First-principles data

formula & symmetry & system & functional & remark & result \\
\hline
orthorhombic HgCd2SeTe2 & Cmc2_1, #36 & substitutional Cl impurity at the Se site, 1 in 6 & HSE06 & doubtful: it includes the strain energy of another functional's geometry & substitution energy E_sub 0.51 eV \\
LiGaO2 & I-42d & (110) surface, 6.3 Å film & r2SCAN & - & VBM depth below vacuum 6.53 eV \\
(100) tetragonal La2SbTe3 surface & P4/nmm, #129 & 8.8 Å film & PBEsol & - & calculated energy band gap 0.28 eV \\
(110) tetragonal ordered Mg0.5Zn0.5Te surface & I-42d, #122 & 6.7 Å film & PBEsol & - & E_vac − E_CBM 3.65 eV \\
trigonal HgCd2MgS4 & P3m1, #156 & neutral S antisite on the Hg site, 32-atom cell, from the pure elements & PBEsol & - & formation energy 1.62 eV \\
orthorhombic MoV3 & Immm, #71 & - & HSE06 & doubtful: it includes the strain energy of another functional's geometry & formation energy -0.08 eV/atom \\
tetragonal CuPt6Fe & P4/mmm, #123 & substitutional Zn impurity at the Fe site, 1 in 4 & PBEsol & - & electronic density of states near the Fermi level (within about 0.4 eV) 0.854 states/eV per atom; spin polarisation in the vicinity of the Fermi level -6.40 %; M_tot per cell 12.09 μB; highest spin magnetic moment among all atomic sites 3.226 μB \\
monoclinic RhPdLa2 & Pm, #6 & - & PBEsol & - & electronic density of states near the Fermi level (within about 0.4 eV) 0.597 states/eV per atom; Hill shear modulus 19.43 GPa; isotropic Young's modulus in the Voigt–Reuss–Hill (VRH) scheme 54.02 GPa; mixing energy relative to LaRh and LaPd in the Cmcm structure -12.29 meV per atom; Poisson's ratio (Voigt–Reuss–Hill average) 0.390; vL (polycrystal) 3.541 km s⁻¹ \\
tetragonal Ir2BaB2 & I4/mmm, #139 & substitutional O impurity at the B site, 1 in 10 & vdW-DF & - & electronic density of states near the Fermi level (within about 0.4 eV) 0.283 states/eV per atom \\
tetragonal CoK2CsO2 & I4/mmm, #139 & substitutional Rb impurity at the Cs site, 1 in 5 & PBEsol & - & M_tot per cell 10 μB; highest spin magnetic moment among all atomic sites 1.645 μB \\
cubic SnCaSr & F-43m, #216 & - & PBEsol & - & minimum optical phonon frequency ω_min at the Γ point (imaginary modes negative) 119.5 cm-1 \\
orthorhombic V3C2 & Cmcm, #63 & - & PET-OMat-S (machine-learned potential) & - & Hill shear modulus 143.2 GPa; isotropic Young's modulus in the Voigt–Reuss–Hill (VRH) scheme 365.2 GPa; Poisson's ratio (Voigt–Reuss–Hill average) 0.275; vL (polycrystal) 8.778 km s⁻¹; vt (polycrystal) 4.891 km s⁻¹; Debye temperature ΘD from the average sound velocity 757.5 K \\
(110) orthorhombic HgYCsSe3 surface & Cmcm, #63 & 12.2 Å film & HSE06 & - & E_vac − E_CBM 2.72 eV \\
rhombohedral FeCdC2O6 & R-3, #148 & substitutional B impurity at the C site, 1 in 8 & r2SCAN & doubtful & substitution energy E_sub -4.38 eV \\
tetragonal Sn4Au3Ba2As & P-4m2, #115 & - & HSE06 & - & electronic density of states near the Fermi level (within about 0.4 eV) 0.339 states/eV per atom \\
LaIn3Bi2 & C2/c & (001) surface, 4.6 Å film & PBEsol & doubtful & electronic density of states near the Fermi level (within about 0.2 eV) 0.455 states/eV per atom \\